DFT results

At the DFT (r2SCAN) level, a C$_{i}$ center in molybdenum monophosphide [P-6m2] (most stable position, C coordination: 3 Mo + 6 P) shows a shortest C-Mo interatomic distance of 2.01 Å, a shortest C-P interatomic distance of 2.51 Å and a distance between the C atom and the closest Mo site of the perfect lattice of 1.87 Å. According to DFT (r2SCAN), the Mg_Mo-C_i pair in molybdenum [Im-3m] (cell with 108 lattice sites, defect–defect distance 3.50 Å, 2 bridging host atoms, C 6-fold coordinated to Mo) has a shortest C-Mo interatomic distance of 1.95 Å.